Compound; Case; Theory; Remark; Result
gas-phase oxidative addition CoCp(CO) + SiH2Cl2 → Co(SiH2Cl)CpCl(CO); -; ωB97X-D3(BJ); -; "S(TS) − S(separated reactants) at 298 K and 1 bar on the triplet path -170.8 J/(mol K); ZPE(TS) − ZPE(separated reactants) for the triplet channel 0.6 kJ mol⁻¹"
bimolecular gas-phase exchange MoO2Cl2 + SiH2Cl2 → MoH(O)2Cl + SiHCl3; -; ωB97X-D3(BJ); -; "entropy change from separated reactants to the transition state on the singlet potential energy surface at 298 K and 1 bar -171.6 J/(mol K); ZPE correction to the singlet barrier height measured from the isolated reactants 4.1 kJ mol⁻¹"
the gas-phase abstraction Ru(C2H5)Cp(CO)2 + H → Ru(CH3CH)Cp(CO)2 + H2; -; ωB97X-D3(BJ); -; "entropy of activation at 298 K and 1 bar (doublet pathway, from separated reactants) -96.9 J/(mol K); ZPE(TS) − ΣZPE(isolated reactants) for the doublet path -6.3 kJ mol⁻¹"
gas-phase silylation Ni(CH2CHCH2)Cp + SiH4 → Ni(SiH3)Cp + CH3CHCH2; -; ωB97X-D3(BJ); -; "entropy change from separated reactants to the transition state on the singlet potential energy surface at 298 K and 1 bar -133.1 J/(mol K); ZPE correction to the singlet barrier height measured from the isolated reactants 3.4 kJ mol⁻¹"
addition WOCl4(g) + NH3(g) → W(NH2)(OH)Cl4(g); -; ωB97X-D3(BJ); -; "entropy change from separated reactants to the transition state on the singlet potential energy surface at 298 K and 1 bar -144.5 J/(mol K); ZPE correction to the singlet barrier height measured from the isolated reactants -1.1 kJ mol⁻¹"
gas-phase reaction MoO2Br2 + cyclo[NHSiH2NHSiH2] → MoO2(NHSiH2NHSiH2Br)Br; "second reactant: a molecular model of a silazane ring of two Si; surface modeled: silicon nitride"; ωB97X-D3(BJ); a structure keeps a stray imaginary mode; "entropy change from separated reactants to the transition state on the singlet potential energy surface at 298 K and 1 bar -190.2 J/(mol K); ZPE correction to the singlet barrier height measured from the isolated reactants 8.6 kJ mol⁻¹"
the gas-phase reaction Al(CH3)3 + Si(OH)(CH3)(OSiH3)2 → Al(OSi(CH3)(OSiH3)2)(CH3)2 + CH4; "second reactant: a molecular model of a silanol beside a methyl; surface modeled: a low-k organosilicate"; ωB97X-D3(BJ); -; "entropy change from separated reactants to the transition state on the singlet potential energy surface at 298 K and 1 bar -206.7 J/(mol K); ZPE correction to the singlet barrier height measured from the isolated reactants 0.6 kJ mol⁻¹"
the gas-phase protolysis Zn(C2H5)2 + CH3CH(CH3)OH → Zn(CH3CH(CH3)O)(C2H5) + C2H6; -; ωB97X-D3(BJ); -; "entropy change from separated reactants to the transition state on the singlet potential energy surface at 298 K and 1 bar -183.7 J/(mol K); ZPE correction to the singlet barrier height measured from the isolated reactants -8.0 kJ mol⁻¹"
homogeneous gas reaction IrCl(CO)3 + H → Ir(CO)3 + HCl (abstraction by H); -; ωB97X-D3(BJ); -; "entropy of activation at 298 K and 1 bar (doublet pathway, from separated reactants) -92.4 J/(mol K); ZPE(TS) − ΣZPE(isolated reactants) for the doublet path 8.9 kJ mol⁻¹"
gas-phase protolysis CoCp2 + CH3OH → Co(CH3O)Cp + CpH; -; ωB97X-D3(BJ); -; "entropy of activation at 298 K and 1 bar (doublet pathway, from separated reactants) -156.9 J/(mol K); ZPE(TS) − ΣZPE(isolated reactants) for the doublet path -5.0 kJ mol⁻¹"
gas-phase reaction of W(CO)5 with SiH2Cl2 giving the oxidative-addition product W(SiH2Cl)Cl(CO)5; -; ωB97X-D3(BJ) (ωB97X-V for some structures); -; "entropy change from separated reactants to the transition state on the singlet potential energy surface at 298 K and 1 bar -174.6 J/(mol K); ZPE correction to the singlet barrier height measured from the isolated reactants 2.6 kJ mol⁻¹"
bimolecular gas-phase exchange BCl3 + Zn(C2H5)2 → BCl2CH2CH3 + Zn(C2H5)Cl; -; ωB97X-D3(BJ); -; "entropy change from separated reactants to the transition state on the singlet potential energy surface at 298 K and 1 bar -174.1 J/(mol K); ZPE correction to the singlet barrier height measured from the isolated reactants 2.4 kJ mol⁻¹"